{"compound": "cubic Sc3Zn3C", "space_group": "Fd-3m", "method": "r2SCAN", "density of electronic states at ε_F [per eV per atom]": 0.45}
{"compound": "monoclinic La3B2N3", "space_group": "P2/m", "method": "r2SCAN", "density of electronic states at ε_F [per eV per atom]": 0.20}
{"compound": "cubic Pd2AgBi", "space_group": "Fm-3m", "method": "r2SCAN", "density of electronic states at ε_F [per eV per atom]": 0.34}
{"compound": "orthorhombic Ta3WSe2S6", "space_group": "Imm2", "method": "r2SCAN+rVV10", "density of electronic states at ε_F [per eV per atom]": 0.25}
{"compound": "tetragonal Sc5NbZn4", "space_group": "P4/mmm", "method": "r2SCAN", "density of electronic states at ε_F [per eV per atom]": 0.81}
{"compound": "hexagonal Sc10Ge3Te3", "space_group": "P-62m", "method": "r2SCAN", "density of electronic states at ε_F [per eV per atom]": 0.53}
{"compound": "orthorhombic Pd3Bi", "space_group": "Pmma", "method": "r2SCAN", "density of electronic states at ε_F [per eV per atom]": 0.43}
{"compound": "monoclinic Y6BiP2Se3", "space_group": "C2/m", "method": "r2SCAN+rVV10", "density of electronic states at ε_F [per eV per atom]": 0.32}
{"compound": "hexagonal SrYZn4", "space_group": "P6/mmm", "method": "r2SCAN", "density of electronic states at ε_F [per eV per atom]": 0.52}
{"compound": "TiCoSi", "space_group": "P21/m", "method": "r2SCAN", "density of electronic states at ε_F [per eV per atom]": 0.40}
{"compound": "tetragonal YCuZnGe2", "space_group": "I-4m2", "method": "r2SCAN", "density of electronic states at ε_F [per eV per atom]": 0.48}
{"compound": "tetragonal Zr4AlGe", "space_group": "P4/mcc", "method": "r2SCAN", "density of electronic states at ε_F [per eV per atom]": 0.75}
{"compound": "rhombohedral Zr4InC2", "space_group": "R-3m", "method": "r2SCAN", "density of electronic states at ε_F [per eV per atom]": 0.31}
{"compound": "cubic Sc6Ga2C", "space_group": "Fm-3m", "method": "r2SCAN", "density of electronic states at ε_F [per eV per atom]": 0.67}
{"compound": "cubic ZrMn3Rh4", "space_group": "Im-3m", "method": "r2SCAN", "density of electronic states at ε_F [per eV per atom]": 0.45}
{"compound": "ScMgCd2", "space_group": "Fm-3m", "method": "r2SCAN", "density of electronic states at ε_F [per eV per atom]": 0.35}